First-principles data

According to r2SCAN+rVV10, a molybdenum interstitial in 2H-Se2W (remark: this charge state isn't settled) has a Bader charge of the Mo atom (defect charge +3) of 1.29 e, a Bader charge of the Mo atom (defect charge +2) of 1.14 e, a Bader charge of the Mo atom (defect charge +1) of 0.97 e, a Bader charge of the Mo atom (defect charge 0) of 0.76 e and a Bader charge of the Mo atom (defect charge -1) of 0.69 e. At the PBEsol on HSE06 geometries level, a substitutional sulfur impurity at the oxygen site paired with a substitutional copper impurity at the zinc site in zincite (OZn) (charge 0, spin 1/2, about Cs symmetry, nucleus: Cu with 3 O at 1.91 to 2.12 Å and 1 S at 2.22 Å, part of the defect and with the most spin) (remark: not checked against measurements) shows a quadrupole coupling eQVzz/h of ⁶³Cu of 80.5 MHz. At the HISS level, a regular Al-O bond near the interface of Al2SiO5 on GaN(0001) (1.1 Å into the amorphous Al2SiO5 from interface 2, the N face, (000-1), of GaN against Al2SiO5, total charge 0, reaction: Al-O + H2 → Al-H + H-O) (remark: one path at one site in one model; the bonds that change differ from those named; not checked against measurements) shows a forward barrier of 1.36 eV. According to DFT (r2SCAN), an O atom (bonded to 2 In and 2 Zn; 3.64 Å from the defect) at interstitial H (charge -1; as H on metal; nearest metals In at 1.9 Å, In at 2.0 Å, Zn at 2.5 Å, Zn at 2.8 Å and In at 3.0 Å) in a-InZnO (In:Zn = 2:1) (remark: not checked against measurements; a learned potential made the glass; usually not the lowest form at this charge; without the cell's charged background, about 0.2 eV higher per unit of positive charge; with the core hole its sign may differ) has an initial-state O 1s binding-energy shift (relative to its element's mean in the defect-free film) of 0.07 eV and an initial-state O 1s binding-energy shift (relative to the same atom without the defect) of 0.00 eV. At the r2SCAN with semicore states level, a Ga atom (bonded to 4 O at 1.82 to 1.90 Å) in amorphous In-Ga-Zn oxide (In:Ga:Zn = 1:1:2) (defect-free, quenched sample 7) (remark: such values missed their lab check; a learned potential made the glass; the sign means little, as η is near 1) shows a quadrupole coupling C_Q of ⁷¹Ga of -11.6 MHz. At the r2SCAN on HSE06 geometries level, Zn on Ga's site next to interstitial H in zinc-blende GaP (F-43m) (charge -1, spin 1/2, about Cs symmetry, nucleus: Ga with 4 P at 2.36 Å, 3.89 Å from the atom with the most spin) (remark: this charge is never the stable one; the isotropic part lacks core polarization; in a test radical the isotropic part was over 25% off the all-electron value) shows an isotropic ⁶⁹Ga hyperfine coupling a of 93.1 MHz and an axial ⁶⁹Ga hyperfine coupling b (A∥ = a + 2b) of 4.46 MHz. At the LAK on r2SCAN geometries level, an O atom (bonded to 2 In and 2 Zn; 3.74 Å from the defect) at an O vacancy with one H 3.3 Å away (charge -1; as H on metal; the missing O was bonded to 2 In and 2 Zn; the metals nearest to the vacant site are In at 1.6 Å, Zn at 1.8 Å, Zn at 2.0 Å, Zn at 2.3 Å and Zn at 3.6 Å) in amorphous indium gallium zinc oxide with an atomic ratio of In:Ga:Zn = 5:1:6 (remark: such values missed their lab check; a learned potential made the glass; it may ionize in a larger cell; metals trap two of the electrons, and in HSE06 such forms are almost never as stable as charge +1) shows a quadrupole coupling C_Q of ¹⁷O of 2.84 MHz. At the rev-vdW-DF2 level, a parallel bilayer of GaSe-type AlSe on GaSe midway between AbbA BccB and AbbA CaaC stacking (sites lettered from the bottom, anions in capitals, strained to a common lattice) (remark: not checked against measurements; sensitive to the choice of valence shells) shows an energy relative to AbbA BccB stacking of 13.57 meV per unit cell and an interlayer spacing between the facing atomic planes of 3.362 Å. According to r2SCAN+rVV10, a shorted capacitor of wurtzite Al0.86Sc0.14N (0001) between N-ended VN(111) electrodes (8 cation planes thick, ordered alloy with zigzag chains of the rarer cation, rock-salt VN strained to fit the film, abrupt single-domain model, at the interface that the polarization points away from) (remark: not checked against measurements; an electrode reconstructed) has an areal density of contacts from the film's Sc to the electrode's V of 3.3 per nm², a shortest length of contacts from the film's Sc to the electrode's V of 3.05 Å and a mean length of contacts from the film's Sc to the electrode's V of 3.45 Å. At the hybrid DFT (HSE06) level, a substitutional niobium impurity at the hafnium site paired with a substitutional fluorine impurity at the oxygen site in monoclinic HfO2 (P21/c) (charge -1, spin 1/2, on the O site with 3 Hf at a mean 2.08 Å, about C1 symmetry, nucleus: F with 2 Hf at 2.09 to 2.22 Å and 1 Nb at 2.24 Å, part of the defect, 2.24 Å from the atom with the most spin) (remark: this charge is never the stable one) shows a net spin on the atom (in its Voronoi cell) of 0.015 electrons and a net p spin on the atom (in its PAW sphere) of 0.001 electrons. At the transition-state theory with Eckart tunneling on r2SCAN-D4//ωB97X-D3(BJ) (ωB97X-V for some structures) level, the gas-phase ligand exchange WH(O)F3 + AlH3 → WH2(O)F2 + AlH2F (remark: not checked against measurements; in ωB97M-V at 300 °C it's limited by collisions, so only an upper bound; overstated, as the saddle lies below the reactants; the pair may be trapped as a complex) shows a log10 of the rate constant in cm³ molecule⁻¹ s⁻¹ (100 °C, high-pressure limit) of -9.4, a log10 of the rate constant in cm³ molecule⁻¹ s⁻¹ (200 °C, high-pressure limit) of -9.3, a log10 of the rate constant in cm³ molecule⁻¹ s⁻¹ (300 °C, high-pressure limit) of -9.3 and a log10 of the rate constant in cm³ molecule⁻¹ s⁻¹ (400 °C, high-pressure limit) of -9.2. At the G0W0@ωB97X-D3(BJ)//ωB97X-D3(BJ) level, gaseous SiMeCl3 (name: trichloro(methyl)silane) shows a binding energy of occupied level 1 (counted from the highest, with levels of like energy grouped) of 11.9 eV, a binding energy of occupied level 2 (counted from the highest, with levels of like energy grouped) of 12.2 eV, a binding energy of occupied level 3 (counted from the highest, with levels of like energy grouped) of 12.9 eV, a binding energy of occupied level 4 (counted from the highest, with levels of like energy grouped) of 14.2 eV, a binding energy of occupied level 5 (counted from the highest, with levels of like energy grouped) of 14.3 eV and a binding energy of occupied level 6 (counted from the highest, with levels of like energy grouped) of 15.5 eV. According to binary-encounter-Bethe (BEB) theory on G0W0 levels//ωB97X-D3(BJ), gaseous InCl2(NC4H8) (name: dichloro(pyrrolidino)indium) (remark: not checked against measurements) has a total electron-impact ionization cross section at 10 eV of 0.176 Å², a total electron-impact ionization cross section at 12 eV of 0.632 Å², a total electron-impact ionization cross section at 15 eV of 3.49 Å², a total electron-impact ionization cross section at 20 eV of 8.80 Å², a total electron-impact ionization cross section at 30 eV of 16.3 Å² and a total electron-impact ionization cross section at 50 eV of 22.5 Å². At the hybrid DFT (HSE06) level, interstitial O near the a-La2O3/a-SiO2 interface (3.2 Å into the amorphous La2O3 from interface 1, bonded to 4 La + 1 O at charge +2, bonded to 4 La at charge -2) (remark: one site in one model; includes a wider rearrangement of the stack; the defect moves or rebonds away from this site; not converged with the cell's size; its depth differs with its charge; this method missed its lab check; includes rebonding) shows a mass-weighted displacement ΔQ between the charge states (+2/-2) of 26.0 amu^½ Å. According to r2SCAN on r2SCAN+rVV10 geometries, a free-standing (111) film of 6 cation layers cut from monoclinic (P21/c) ZrO2 (bare, doped with 1 Sr for Zr and 1 O vacancy per 49 Å² cell, dopants in the outermost cation layer) (remark: the same calculation in r2SCAN+rVV10 missed its lab check) has a segregation energy from the film's middle (negative if favorable) of -1.947 eV per Sr. According to DFT (r2SCAN), PtAl2 (Fm-3m) (fluorite-type structure, under a constant hydrostatic pressure of 4 GPa, in tension along [100], other stresses relaxed, stress and strain counted from the hydrostatic state) (remark: past the first instability in r2SCAN) has a transverse strain (perpendicular to the load and to [010], at 10% tensile strain) of -3.8 %, a transverse strain (perpendicular to the load and to [010], at 12.5% tensile strain) of -4.8 %, a transverse strain (perpendicular to the load and to [010], at 15% tensile strain) of -5.6 %, a transverse strain (perpendicular to the load and to [010], at 17.5% tensile strain) of -6.5 %, a transverse strain (perpendicular to the load and to [010], at 20% tensile strain) of -7.3 % and a transverse strain (perpendicular to the load and to [010], at 22.5% tensile strain) of -8.0 %.